First-principles data

With r²SCAN+D3(BJ), we obtain for NbTa₃Te₈ (#166) a density of states N(E) averaged over approximately EF ± 0.4 eV of 0.558 states/eV per atom.

Calculations on GaLa₂Ni (#123) with LDA yield an enthalpy of formation of -0.36 eV/atom.

Calculations on Br₄InNa₂Tl (#10) with MACE-MPA-0 (machine-learned potential) yield a volume of 33.2 Å3/atom.

With LDA, we obtain for AuMg₅ (#123) (remark: without LO-TO splitting) a highest-frequency Γ mode without LO–TO splitting of 265 cm^-1.

Calculations on CsKSe (P42/mmc) with LDA yield a calculated band gap of 1.30 eV.

Calculations on LaMoO₆Ra₂ (#225) with LDA yield a density of states N(E) averaged over approximately EF ± 0.2 eV of 0.386 states/eV per atom.

Calculations on CuMoTi₂ (#123) with MS1 yield a density of states N(E) averaged over approximately EF ± 0.2 eV of 0.974 states/eV per atom and a mean Fermi speed of 3.339 10⁵ m/s.

With DD-r²SCANH, we obtain for Cl₂Cs₃F (#164) a calculated band gap of 8.42 eV.